DFT results

the (112) In4PbBi3 surface (I4/mcm) was studied in r2SCAN+rVV10 (remark: perhaps lowered by a distortion), where its surface energy equals 0.49 J/m2. Within r2SCAN+rVV10, the (101) SbAsSe3 surface (Pnma) is found to have a surface energy of 0.25 J/m2. The (101) surface of calcium ferrite-type CaAl2O4 (Pnma) was studied in DFT-r2SCAN, where its surface energy equals 1.71 J/m2. Within DFT-r2SCAN, the (114) CsCuCdS2 surface (I-4m2) (remark: perhaps lowered by a distortion) is found to have a surface energy of 0.25 J/m2.